Simulation summary

Task: estimate the r2SCAN+D3(BJ) result for a Zr-on-Sc substitution in ordered Sc$_{0.25}$In$_{0.5}$Ga$_{0.25}$N in Cm (1 in 4).
Answer: substitution energy 1.7 eV

Task: estimate the DFT-PBEsol result for a S-on-P substitution in Ir$_{8}$BaP$_{4}$ in P-1 (1 in 8).
Answer: substitution energy 1.1 eV

Q: What does DFT (r2SCAN) give for a Co-on-Pt substitution (site 1 of 3) in Pt$_{2}$BaP$_{3}$ in P2$_{1}$/c (1 in 8)?
A: The substitution energy is 1.5 eV.

Task: estimate the r2SCAN+SOC result for an Ir-on-Pt substitution (next to 3 Pt and 3 Te) in mitrofanovite Pt$_{3}$Te$_{4}$ in R-3m (1 in 12) (remark: doubtful: it includes the strain energy of another functional's geometry).
Answer: substitution energy 0.8 eV

Q: What does hybrid DFT (HSE06) give for a La-on-Ti substitution in rock-salt TiC in Fm-3m (1 in 16)?
A: The substitution energy is 7.7 eV.

Q: What does DFT-PBEsol give for an Y-on-La substitution in ZnLa$_{2}$BaS$_{5}$ in I4/mcm (1 in 8)?
A: The substitution energy is 0.4 eV.

Q: What does DFT (r2SCAN) give for a P-on-O substitution (4-fold site) in VCuMgO$_{4}$ in Cmcm (1 in 16)?
A: The substitution energy is 5.3 eV.

Task: estimate the SOGGA11 result for a Ca-on-In substitution in InS in Pnnm (1 in 16) (remark: doubtful: it includes the strain energy of another functional's geometry).
Answer: substitution energy -1.5 eV